DFT results

initially bare Ge(100), with buckled dimers (p(2×2)), then modified (added Br: 1.6 per nm²), recoil ejection of Br from the surface, kick along the outward normal to the Br atom, which has 1 Br-Ge bond to the surface and is outermost, 1.28 nm² cell at 0 K
functional: r2SCAN
remark: Bader's method divides the host's own bonds unreliably
mean Bader charge of the Ge bonded to it (before the kick): 0.35 e